Simulation summary

Compound; Symmetry; System; Theory; Remark; Result; experiment
Mg2ZnO3; P-3m1; -; PBEsol; -; formation energy per atom -2.35 eV per atom; -
Rb4CdAs2; R-3m; on the lattice of K4CdAs2; r2SCAN; -; electron effective mass m* 0.27 m_e; -
In3Al2P3Sb2; Imm2; uniaxial [100] strain of -1%; MACE-MPA-0 (machine-learned potential); -; "strain energy 0.624 meV per atom; applied uniaxial stress (σ > 0 for tension) -0.728 GPa"; -
MnAsS4; C2/m; all spins aligned parallel; HSE06; -; magnetic moment per atom 0.37 μB/atom; -
europium disilicide (EuSi2); I41/amd; -; PBEsol+SOC; -; magnetic moment per atom 2.26 μB/atom; -
elpasolite Cs2KGaF6; -; uniaxial [001] strain of +2%; PBEsol; -; average volume per atom 18.1 Å³ per atom; -
Mo4IrCoSi2; P-4m2; -; HSE06; doubtful: it includes the strain energy of another functional's geometry; formation energy per atom -0.14 eV per atom; -
NaO3I; R3m; -; r2SCAN; -; "ρ_calc 3.736 g/cm³; mean Na-site bond distance (CN = 12) 3.112 Å"; NaO3I (Pnma): density 4.28 g/cm³